{"compound": "Bi8Cu3Ni8Li5", "space_group": "R-3m", "method": "r2SCAN+rVV10", "cell volume per atom [Å³ per atom]": 17.5}
{"compound": "Al7LiAs6S2", "space_group": "P-4m2", "system": "germanium on the arsenic site", "method": "the study of a defect (r2SCAN+rVV10, against HSE06's band edges, with one trapped carrier's self-interaction removed)", "formation energy of the defect with the Fermi level at mid-gap, under growth conditions that favour it [eV]": 0.65}
{"compound": "Zn3Ge2Se4S3", "space_group": "C222_1", "method": "r2SCAN meta-GGA", "cell volume per atom [Å³ per atom]": 23.6}
{"compound": "Nb11PdSr8BaTl3O40", "space_group": "Pm", "method": "r2SCANh", "computed band-gap energy [eV]": 2.15}
{"compound": "C15 ZrMo2", "space_group": "Fd-3m", "method": "r2SCAN meta-GGA", "net spin moment [Bohr magnetons per atom]": 0.00}
{"compound": "MgCd4O5", "space_group": "I4/m", "method": "r2SCAN meta-GGA", "mass density [g/cm³]": 7.44, "E_hull (compound itself excluded from the hull) [meV/atom]": 45, "E_coh [eV per atom]": 3.57}
{"compound": "Ga2Fe5B2", "space_group": "Cmce", "system": "neutral vacant gallium site, Ga-rich", "method": "r2SCAN meta-GGA", "energy of formation [eV]": 1.60}
{"compound": "Sn9Ga6Ba2Sb2", "space_group": "F-43m", "method": "r2SCAN+rVV10", "cell volume per atom [Å³ per atom]": 31.6}
{"compound": "Zn7Cd4Mg4GeSe16", "space_group": "P-4", "method": "HSEsol", "heat of formation [eV per atom]": -0.88}
{"compound": "MoW2O9", "space_group": "P-1", "method": "r2SCAN+U", "remark": "with most of the surface rearranged", "weighted surface energy of the Wulff shape [J/m²]": 0.42, "fraction of the Wulff shape covered by the predominant {hkl} family [%]": 30, "equilibrium morphology flatness": 1.24, "elongation of the equilibrium morphology": 1.35, "sphericity Ψ of the equilibrium particle shape": 0.84, "formation energy ΔEf for a 5 nm crystallite [eV per atom]": -2.022}
{"compound": "LaLuC3N6", "space_group": "R3c", "method": "r2SCAN meta-GGA", "net spin moment [Bohr magnetons per atom]": 0.00}
{"compound": "BiGeTe3", "space_group": "P-31m", "method": "r2SCAN+rVV10", "modulus of rigidity [GPa]": 13, "modulus of elasticity in tension [GPa]": 33}
{"compound": "Sn3AlNi4TaHf3", "space_group": "P-42m", "system": "neutral vacant nickel site, Ni-rich", "method": "r2SCAN meta-GGA", "energy of formation [eV]": 2.69}
{"compound": "Bi2Ti2O7 (bismuth pyrotitanate)", "space_group": "Ima2", "system": "sodium interstitial defect", "method": "the study of a defect (r2SCAN, against HSE06's band edges, with one trapped carrier's self-interaction removed)", "formation energy of the defect with the Fermi level at mid-gap, under growth conditions that favour it [eV]": 1.20, "Na_i formation energy (EF at midgap, elemental Na reference) [eV]": -0.83}
{"compound": "Cr2GeSb4O13", "space_group": "Cc", "method": "r2SCAN+U", "net spin moment [Bohr magnetons per atom]": 0.14}
{"compound": "IrZr6Te2", "space_group": "P-62m", "method": "r2SCAN meta-GGA", "compression modulus [GPa]": 125}
{"compound": "Mg2PBr", "space_group": "R-3m", "method": "HSE06 hybrid DFT", "computed direct gap Eg^dir [eV]": 2.24, "computed energy gap including spin-orbit interaction [eV]": 1.83}
{"compound": "ZnNiP2S6", "space_group": "P21", "system": "(031) surface", "method": "r2SCAN+rVV10", "surface energy [J/m²]": 0.38}
{"compound": "CrAg2Ge8Te11(010)", "space_group": "P1", "method": "r2SCAN meta-GGA", "surface energy [J/m²]": 0.26}
{"compound": "AlFeNa2O4", "space_group": "C222_1", "method": "r2SCAN+U", "compression modulus [GPa]": 77}
{"compound": "Co16MoO37Te7", "space_group": "P1", "method": "r2SCAN+U+rVV10", "heat of formation [eV per atom]": -1.29}
{"compound": "SnZr3O7(001)", "space_group": "Pmmn", "method": "r2SCAN meta-GGA", "surface energy [J/m²]": 0.09}
{"compound": "PtPd2Rh4", "space_group": "R3m", "method": "r2SCAN meta-GGA", "cell volume per atom [Å³ per atom]": 14.3}
{"compound": "Al2CuFe", "space_group": "Fm-3m", "method": "r2SCAN meta-GGA", "compression modulus [GPa]": 138}
{"compound": "NaGdCu8Mg2Si4Te4Se12", "space_group": "Pm", "method": "r2SCAN meta-GGA", "cell volume per atom [Å³ per atom]": 23.5}
{"compound": "OsW6NbTa2(110)", "space_group": "P4/mmm", "method": "r2SCAN meta-GGA", "WF [eV]": 4.73}
{"compound": "Mo4TiHf12Sc7N24", "space_group": "C2", "method": "r2SCAN meta-GGA", "heat of formation [eV per atom]": -1.81}
{"compound": "ScCoLa2O6", "space_group": "P2_1/c", "method": "r2SCAN meta-GGA", "net spin moment [Bohr magnetons per atom]": 0.00}
{"compound": "dimorphite (As4S3)", "space_group": "Pnma", "method": "r2SCAN+rVV10", "modulus of rigidity [GPa]": 7, "modulus of elasticity in tension [GPa]": 17}
{"compound": "KYCd2S4", "space_group": "R3m", "method": "HSE06 hybrid DFT", "computed direct gap Eg^dir [eV]": 2.97, "computed energy gap including spin-orbit interaction [eV]": 2.94}
{"compound": "IrPd2SbTe2", "space_group": "Pnma", "method": "r2SCAN meta-GGA", "computed band-gap energy [eV]": 0.00}
{"compound": "PbMg11Te12", "space_group": "P3m1", "method": "r2SCAN meta-GGA", "heat of formation [eV per atom]": -0.98}